Simulation summary

* substitutional Sn on Si site 3 of plane 3, with 4 Si nearest neighbors, in sample 2 of an amorphous Mo0.33Si0.67 contact to Si: r2SCAN (VASP, unrelaxed, k points: 4, spin orbit: False) segregation energy from the bulk -0.16 eV, shift of the electron barrier -0.01 eV
* O-covered Ni(111) under a strain of +4.8%: the mean of r2SCAN and BEEF-vdW O adsorption energy at 1/4 ML -2.58 eV, upright O vibration at 1/4 ML 443 cm⁻¹, energy of swapping the top two layers under oxygen 0.00 eV/atom